Cs2KNiF6 (Fm-3m), Sr substituting for Cs, 1 in 8 by DFT (r2SCAN) (remark: doubtful: the result may have an error that comes from the set-up or the analysis) => average nearest-neighbor distance at the 12-coordinate dopant site 2.933 Å
gamma′-AlNi3, lead on the nickel site, with 4.17% lead by DFT (r2SCAN) => average nearest-neighbor distance at the 12-coordinate dopant site 2.639 Å, relative change in volume per atom 3.735 %
cubic perovskite FeO3Sr (Pm-3m), iridium on the strontium site, 1/8 substitution by DFT (r2SCAN) (remark: doubtful: the result may have an error that comes from the set-up or the analysis) => average nearest-neighbor distance at the 12-coordinate dopant site 2.569 Å
Co3V (Pm-3m), niobium on the cobalt site, with 16.7% niobium by DFT (PBEsol) => average nearest-neighbor distance at the 12-coordinate dopant site 2.531 Å, relative change in volume per atom 10.10 %